Calculated properties

r2SCAN gives MgNbOsGa [No. 216] a r2SCAN gap without SOC of 0.58 eV.
r2SCAN gives Na5LaW4O16 [No. 88] a r2SCAN gap without SOC of 5.24 eV.
r2SCAN predicts that UAs2O6 [No. 12] has a r2SCAN gap without SOC of 1.78 eV.
r2SCAN predicts that BaLaCuSe3 [Cmcm] has a r2SCAN gap without SOC of 1.44 eV.